DFT results

Q: What does r2SCAN meta-GGA give for tetragonal Ir2Ga2Al intermetallic [I4/mmm]?
A: The ΔEf is -0.5 eV per atom.

Q: What does r2SCAN meta-GGA give for monoclinic F6 K1 Na1 Rb1 Tl1 [P2_1]?
A: The magnetic moment per atom is 0.0 μ_B/atom.